{"compound": "Co₂Zr₂Si", "space_group": "#15", "method": "DFT (r2SCAN)", "volume [Å³ per atom]": 15.2}
{"compound": "Cu₃Pt₁₂W", "space_group": "#123", "method": "DFT (r2SCAN)", "volume [Å³ per atom]": 14.6}
{"compound": "ordered Ba₁.₅Sr₀.₅PN₃", "space_group": "#164", "method": "DFT (r2SCAN)", "volume [Å³ per atom]": 19.4}
{"compound": "TiFeCuAl", "space_group": "F-43m", "method": "DFT (r2SCAN)", "volume [Å³ per atom]": 13.2}